Calculated properties

bilayer van der Waals heterostructure of ZrSe$_2$ on GaSe in the antiparallel AbbA CbA configuration, bottom-up stacking notation, uppercase anions, strained into a commensurate 1×1 cell by rev-vdW-DF2 (remark: not checked against measurements) → electrostatic potential step (vacuum above minus below) -95.9 mV, interlayer shear mode of rigid layers 16.7 cm-1, interlayer breathing mode of rigid layers 29.1 cm-1
gas-phase reaction [InCl2(NH2)]2 → 2 InCl2(NH2) by a collision-limit estimate on CCSD(T)//PBE0-D3(BJ) (remark: not checked against measurements) → log10 of an upper bound on the high-pressure rate constant in s⁻¹ (200 °C) -5.8, log10 of an upper bound on the high-pressure rate constant in s⁻¹ (300 °C) -1.1, log10 of an upper bound on the high-pressure rate constant in s⁻¹ (400 °C) 2.3
low-density amorphous InGaZnO$_4$ (4.75 g/cm³), Ga atom (bonded to 4 O; 3.10 Å from the defect) at interstitial H (charge +1; as a hydroxyl; nearest metals Ga at 2.3 Å, Ga at 2.6 Å, In at 2.7 Å, Ga at 2.9 Å and Ga at 3.1 Å) by r2SCAN meta-GGA (remark: such values missed their lab check; a learned potential made the glass; includes a lasting rearrangement of the glass) → quadrupole coupling C_Q of ⁷¹Ga 19.7 MHz, field-gradient asymmetry η 0.66
single Ti adatom on suspended graphene with a Stone–Wales (55-77) defect, where the atom settles on the sheet by r²SCAN+rVV10 (remark: this method missed its lab check) → distance from the sheet's mid-plane 1.43 Å
zinc-blende BP, interstitial Cr ($\mathrm{Cr_{i}}$) by r²SCAN with HSE06 band edges (remark: a lower state may be missing; a charge may not be stable) → highest stable charge 2 e
the reaction Ru(CH3)Cp(CO)2* → RuCp(CO)2* + CH3* on Ru(0001) by optB88-vdW//rev-vdW-DF2 (remark: this method puts whole depositions too far uphill) → reaction energy (each species adsorbed separately) -1.12 eV
gaseous N,N'-diisopropylformamidine (HiPr-fmd), C atom (bonded to 3 H and C; the lower in binding energy of 2 such; one of 2 alike), free gas-phase molecule by r²SCAN on r²SCAN+rVV10 geometries → Bader charge of C (ground state) -0.02 e, Bader charge of C (with the core hole, counting its charge) -1.09 e
reaction Mo((CH3)3CNH)(NH2)* → Mo((CH3)3CNH)(NH)* + H* on Mo/N-terminated β-Mo2N(001) by harmonic transition-state theory on optB88-vdW//rev-vdW-DF2 (remark: the same calculation in rev-vdW-DF2 missed its lab check on barriers) → log10 of the backward rate constant in s⁻¹ (300 °C, per site at unit coverages) 1.7
β-Ga$_2$O$_3$, Co atom occupying a Ga lattice site (CoGa), oct. Ga site, uncharged, defect conc. 1E20/cm³, direction-averaged by HSE06 (partly with r²SCAN force constants) + T-matrix and Boltzmann transport (remark: the same calculation in r2SCAN missed its lab check) → lattice thermal conductivity at 300 K (with only the defect's mass change) 16.2 W/(m K), lattice thermal conductivity at 300 K (with only the defect's force-constant change) 15.7 W/(m K)
LaRu3Si2 (space group P6/mmm), r2SCAN structure by HSE06 + Boltzmann transport with a constant mean free path (remark: not checked against measurements) → transverse orbital magnetoresistance Δρ/ρ (averaged over three axes, with field times mean free path at 100 T nm) 0.79 %, transverse orbital magnetoresistance Δρ/ρ (averaged over three axes, with field times mean free path at 1000 T nm) 39 %, longitudinal orbital magnetoresistance Δρ/ρ (averaged over three axes, with field times mean free path at 100 T nm) 0.16 %, longitudinal orbital magnetoresistance Δρ/ρ (averaged over three axes, with field times mean free path at 1000 T nm) 6.5 %
a-SiO$_2$ slab with 4.1 surface OH per nm², dicarbonyl(cyclopentadienyl)(ethyl)ruthenium adsorbed on a full inhibitor layer of (dimethylamino)trimethylsilane (bound by SiMe3(NMe2) + H* → SiC3H9* + C2H7N; 2.8 per nm²), 1.45 nm² surface unit cell by ωB97M-V//r²SCAN+rVV10 (remark: not checked against measurements; one patch of a glass that a learned potential made; the slab has a lower form) → molecular adsorption energy (negative if bound) -0.71 eV
the reaction Al(CH3)Cl2* → AlCl2* + CH3* on Al/Ni-terminated NiAl(110) by rev-vdW-DF2 (remark: this method puts whole depositions too far uphill) → reaction energy (each species adsorbed separately) 0.45 eV
amorphous In-Ga-Zn oxide (In:Ga:Zn = 3:1:2), In atom (with a share of the trapped electrons; neighbours O at 2.08, 2.12, 2.19, 2.20 and 2.34 Å; nearest metal Ga at 3.07 Å; 2.19 Å from the defect) at an O vacancy holding one H (charge -1; as H on metal; the missing O was bonded to 3 In; nearest metals In at 1.5 Å, In at 2.2 Å, Ga at 2.5 Å, In at 2.7 Å and In at 3.5 Å) by LAK on r²SCAN geometries (remark: such values missed their lab check, which had only other elements; a learned potential made the glass; it may ionize in a larger cell; metals trap two of the electrons, and in HSE06 such forms are almost never as stable as charge +1; includes a lasting rearrangement of the glass) → quadrupole coupling C_Q of ¹¹⁵In -275 MHz, field-gradient asymmetry η 0.40
amorphous oxide with a metal composition of In:Ga:Zn = 4:2:3, O atom (bonded to 2 In and 2 Zn at 2.01 to 2.17 Å), defect-free quenched configuration #5 by r2SCAN meta-GGA (remark: such values missed their lab check; a learned potential made the glass) → quadrupole coupling C_Q of ¹⁷O 3.24 MHz, field-gradient asymmetry η 0.34
bare Cu(111), reaction MoF6 → MoF5* + F*, 0.88 nm² cell by optB88-vdW//r²SCAN+rVV10 (remark: r2SCAN+rVV10 missed its lab check on barriers) → activation barrier (from the adsorbed state) 1.20 eV, transition-state energy (relative to the separated reactants) 0.16 eV
amorphous oxide with a metal composition of In:Ga:Zn = 2:1:2, Zn atom (neighbours O at 1.89, 1.91 and 1.98 Å; nearest metal Ga at 2.88 Å; 1.9 Å from the defect) at an O vacancy (charge +1; the missing O was bonded to 1 In, 1 Ga and 1 Zn; nearest metals Ga at 1.7 Å, Zn at 1.9 Å, In at 2.1 Å, Zn at 3.3 Å and In at 3.4 Å) by r2SCAN meta-GGA (remark: not checked against measurements; a learned potential made the glass; the isotropic part lacks core polarization; this form is never the stable one in HSE06) → isotropic ⁶⁷Zn hyperfine coupling 96.0 MHz, principal ⁶⁷Zn hyperfine value (smallest in size) 85.0 MHz, principal ⁶⁷Zn hyperfine value (middle in size) 91.0 MHz, principal ⁶⁷Zn hyperfine value (largest in size) 112 MHz
the aqueous equilibrium [Ga(H2O)6]³⁺ + C3H3NS ⇌ [Ga(C3H3NS)(H2O)5]³⁺ + H2O, ligand, in any protonation state: thiazole by ωB97M-V/SMD//B3LYP-D4 with 12 explicit outer waters plus a DLPNO-CCSD(T) correction found without them (remark: the same calculation in ωB97M-V/SMD missed its lab check; the method's mean absolute error on like measurements is 2.3 log units) → log10 of the binding constant at 25 °C 6.0
clean Ag(111) surface after uptake of 6.9 I atoms/nm², surface unit cell of 0.86 nm² by r²SCAN+rVV10 (remark: a rebuilt layer, which a real surface needn't reach; from a provisional projection) → mean ICOHP of the intact back bonds to Ag before the modification (surface Ag bonded to 2 I of the added atoms) -0.62 eV, mean ICOHP of the intact back bonds to Ag after the modification (surface Ag bonded to 2 I of the added atoms) -0.60 eV
amorphous In$_2$O$_3$, O atom (bonded to 4 In; 2.73 Å from the defect) at an O vacancy holding two H (charge 0; as two H on metals; the missing O was bonded to 4 In; nearest metals In at 2.0 Å, In at 2.2 Å, In at 2.3 Å, In at 2.6 Å and In at 3.7 Å) by LAK on r²SCAN geometries (remark: such values missed their lab check; a learned potential made the glass) → quadrupole coupling C_Q of ¹⁷O 2.97 MHz
N$_2$ molecule at an interstitial site in amorphous InGaZnO with an In:Ga:Zn ratio of 3:1:1, adjacent to a void, where the charge 0 state is an N$_2$ molecule with no metal bound to either N, Fermi energy at the conduction band edge, relative to gaseous N$_2$ by r2SCAN meta-GGA (remark: a learned potential made the glass; not checked against measurements; without dispersion; one site in one model) → formation energy (charge 0) 0.71 eV
TiSi$_2$ (space group Fddd), Rh atom occupying a Ti lattice site (RhTi) by r2SCAN meta-GGA → Bader charge of Rh -0.77 e, magnetic moment of Rh 0.0 μB, relaxation volume -4.1 Å³, shortest Rh-Si distance 2.54 Å, shortest Rh-Ti distance 3.21 Å
amorphous oxide with a metal composition of In:Ga:Zn = 1:1:2, H atom (neighbours Zn at 1.65 Å (which has 3 O), In at 2.10 Å (5 O); nearest O at 2.63 and 2.78 Å) at an O vacancy holding one H (charge +1; as H on metal; the missing O was bonded to 1 In and 2 Zn; nearest metals Zn at 1.8 Å, In at 2.0 Å, Zn at 2.8 Å, Zn at 2.9 Å and Zn at 3.0 Å) by LAK on r²SCAN geometries (remark: such values missed their lab check, which had only other elements; a learned potential made the glass) → quadrupole coupling C_Q of ²H 0.044 MHz, field-gradient asymmetry η 0.65
reaction Ru(acac)3(g) + 1/2 Si2H6(g) → RuSi(s) + 3 CH3CHO(g) + 3 C2H4(g) + 3 CO(g), acac: acetylacetonate by ωB97M-V with measured sublimation enthalpies and rev-vdW-DF2's formation energy of the solid (remark: this method missed its lab check) → reaction enthalpy at 298 K 2.50 eV
gaseous Nb(NtBu)Br2, name: dibromo(tert-butylimido)niobium by ωB97M-V without VV10//ωB97X-D3(BJ) (remark: not checked against measurements) → mean static electronic polarizability 22.0 Å³